DFT results

Within LAK ΔSCF on r²SCAN geometries, the nearest metal to an H on metal at an O vacancy holding two H (charge 0) in amorphous multicomponent oxide with In, Ga and Zn cations in a mole ratio of 4:1:1 (remark: not checked against measurements; a learned potential made the glass; some sites include a lasting rearrangement of the glass) is found to have a mean shift in In 3d core-electron binding energy (ΔCEBE) across 10 sites where the atom is indium, measured from that element's average in the defect-free film of 0.00 eV, a min. ΔBE(In 3d) (10 In sites, vs. mean In BE of the defect-free film) of -0.55 eV, an In 3d core-level binding energy shift relative to the In average in the defect-free film (maximum over 10 sites where the atom is In) of 0.35 eV, an intersite spread in the chemical shift of the In 3d photoelectron binding energy (1σ, restricted to the 10 sites where that atom is In) of 0.26 eV, an In 3d core-level binding energy shift relative to the In average in the defect-free film, averaged over the 4 sites bonded to 4 O and 1 H of 0.11 eV and an In 3d core-level binding energy shift relative to the In average in the defect-free film, averaged over the 5 sites bonded to 5 O and 1 H of -0.08 eV.
Within HSE06 ΔSCF on r²SCAN geometries, an In atom (with a share of the trapped electrons; neighbours O at 2.08, 2.11, 2.26 and 2.34 Å; nearest metal Ga at 2.62 Å; 5.64 Å from the defect) at interstitial H (charge -1; as a hydroxyl; nearest metals Zn at 2.4 Å, Ga at 2.4 Å, Ga at 2.4 Å, Ga at 2.5 Å and Ga at 2.7 Å) in amorphous multicomponent oxide with In, Ga and Zn cations in a mole ratio of 1:4:1 (remark: not checked against measurements; a learned potential made the glass; metals trap two of the electrons, and in HSE06 such forms are almost never as stable as charge +1; includes a lasting rearrangement of the glass; without the cell's charged background, about 0.2 eV higher per unit of positive charge) is found to have a core-electron binding energy shift ΔCEBE of In 3d from the In mean in the defect-free film of -0.65 eV.
Within LAK ΔSCF on r²SCAN geometries, an In atom (with a share of the trapped electrons; neighbours O at 2.21, 2.22, 2.23, 2.27 and 2.46 Å; nearest metal Ga at 3.02 Å; 5.73 Å from the defect) at an O vacancy holding one H (charge -1; as H on metal; the missing O was bonded to 2 In and 2 Zn; nearest metals Zn at 1.8 Å, Zn at 1.9 Å, In at 2.4 Å, In at 3.1 Å and Zn at 3.5 Å) in amorphous In-Ga-Zn oxide (In:Ga:Zn = 2:1:3) (remark: not checked against measurements; a learned potential made the glass; the structure isn't a minimum in HSE06; it may ionize in a larger cell; metals trap two of the electrons, and in HSE06 such forms are almost never as stable as charge +1; without the cell's charged background, about 0.2 eV higher per unit of positive charge) is found to have a core-electron binding energy shift ΔCEBE of In 3d from the In mean in the defect-free film of -0.49 eV.
An In atom (neighbours O at 2.14, 2.18, 2.19, 2.20, 2.26 and 2.28 Å; nearest metal In at 2.95 Å) in a-InZnO (In:Zn = 2:1) (no defects, quench #6) was studied in LAK ΔSCF on r²SCAN geometries (remark: not checked against measurements; a learned potential made the glass), where its core-electron binding energy shift ΔCEBE of In 3d from the In mean in the defect-free film equals -0.14 eV.